## CuAs2 [#14], (001) surface, top layer CuAs, then As, from the bulk band edges
HSE06 results
electron affinity χ: 4.06 eV